First-principles data

With DFT-PBEsol, we obtain for a Ti atom occupying a Sc lattice site in ScCuZnAl (#216) (sublattice concentration 1/8) a lattice constant a of 6.195 Å, a mean distance from the doped site to its 8 nearest neighbours of 2.622 Å and a change in volume per atom of -0.967 %.
Calculations on Ta5Sb4 (#87) with DFT-PBEsol yield a density of states within about 0.4 eV of the Fermi level of 0.382 states/eV per atom.
With DFT-PBEsol, we obtain for Ti2Co3NiAl10 (#38) a volume of 13.5 Å³/atom.
With DFT-r2SCAN, we obtain for neutral Co on the W site in W2CoPt (#139) (vs. pure elements, 36 atoms/cell) a formation energy of -0.46 eV.